Simulation summary

Q: What does optPBE-vdW give for Y3Pd3Zn2Cd [Amm2] (remark: doubtful: it includes the strain energy of another functional's geometry)?
A: The mixing energy relative to YPdZn and YPdCd in the P-62m structure is 1.411 meV atom⁻¹.